Computed values

[HSE06] Ba2AuCu in Amm2, (010) surface, film 9.1 angstroms in thickness: work function = 2.65 eV
[r²SCAN] LaPd2Al4Si in P4/nmm, Ga substituting for Si, 1 in 4: substitution energy = 0.29 eV
[HSE06] CdGa2O4 (cadmium gallium oxide) in Ama2, substitutional N impurity at the O site (N_O) (site 1 of 3), 1/24 substitution (remark: doubtful: it includes the strain energy of another functional's geometry): substitution energy = 4.92 eV
[SCAN+rVV10] HfPt2S3Se3 in Cm: hole mass (harmonic mean over directions) = 0.347 m_e
[r²SCAN] NbPt3 in I4/mmm: lattice constant a = 3.939 Å, lattice constant c = 8.060 Å
[MS-PBEl] chalcopyrite In0.5Ga0.5Sb, (110) surface, film 13.4 angstroms in thickness: electron affinity = 3.90 eV
[LDA] W2MoVTe8 in Pmm2, Nb substituting for W (site 1 of 2), 1 in 4: density of states within about 0.4 eV of the Fermi level = 0.465 states/eV per atom, spin polarisation near the Fermi level = -5.21 %, net spin moment of the cell = 1.797 μB, largest spin moment on one atom = 0.752 μB
[HSE06] LiLa2FeO6 in R-3, substitutional Y impurity at the La site (Y_La), 1/8 substitution (remark: not the ground state): substitution energy = 0.33 eV
[HSE12] InGa4As4Sb in Imm2, (010) surface, 8.3 Å film: theoretical band gap = 1.57 eV
[GGA-PBEsol] FeCo6Ni5 in Immm, (001) surface, film 10.3 angstroms in thickness: magnetic moment = 1.36 μB/atom
[GGA-PBEsol] Pt5AgZn6 in Cmmm, (010) surface, 12.0 Å film: density of states within about 0.2 eV of the Fermi level = 0.357 states/eV per atom
[PET-OMat-S (machine-learned potential)] CeOsSi3 in I4mm, (100) surface, film 12.5 angstroms in thickness: surface energy = 1.41 J/m2
[HISS] ordered CaMg5Al0.5InGa0.5 in C2: theoretical band gap = 0.00 eV
[HISS] ScMnGe in Pnma (remark: not the ground state): density of states within about 0.4 eV of the Fermi level = 0.343 states/eV per atom, spin polarisation near the Fermi level = -67.36 %, largest spin moment on one atom = 4.228 μB
[r²SCAN] RuPt6Pd in P4/mmm, substitutional Co impurity at the Pd site (Co_Pd), 1/4 substitution: lattice constant a = 3.917 Å, lattice constant c = 7.796 Å, mean distance from the doped site to its 12 nearest neighbours = 2.747 Å
[rVV10] orthorhombic silicon(IV) selenide, substitutional Pt impurity at the Si site (Pt_Si), 1/12 substitution: substitution energy = 1.88 eV
[PBEsol+DMFT] V2W4CN5 in P3m1: largest lasting moment of a d shell in the paramagnet = 0.078 μB, largest instantaneous moment of a d shell = 1.716 μB
[DD-RSH-CAM] CsRb2Au3As2 in R-3m, neutral Cs-on-Rb antisite, 32-atom cell: theoretical widest gap near the Fermi level = 2.125 eV, theoretical gap between filled and empty levels = 2.125 eV
[BEEF-vdW] ZrPd2Al5, (100) film, about 10 Å thick (on the ordered crystal's own axes), with In for the outermost Al: work function = 4.38 eV
[BLYP] Ti3RhZn2 in P4mm, (110) surface, film 4.4 angstroms in thickness: density of states within about 0.2 eV of the Fermi level = 1.262 states/eV per atom
[r²SCAN] ordered In0.25Ga0.75N in P-4m2, neutral missing In atom (V_In), periodic cell with 32 atoms: mean outward shift of the defect site's first shell of neighbours = 0.140 Å, largest shift of a host atom = 0.141 Å
[optPBE-vdW] ScTi4Ir5 in P4/mmm, (110) surface, film 8.3 angstroms in thickness (remark: doubtful): density of states within about 0.2 eV of the Fermi level = 0.737 states/eV per atom
[GGA-PBEsol] In2Ga2N3As in P3m1, (11-20) surface, 8.9 Å film (remark: doubtful: the gap is so narrow that the bands may be crossed or inverted): theoretical band gap = 0.05 eV
[LDA] α-germanium(II) sulfide, substitutional Si impurity at the S site (Si_S), with 25% silicon: theoretical gap between filled and empty levels = 0.000 eV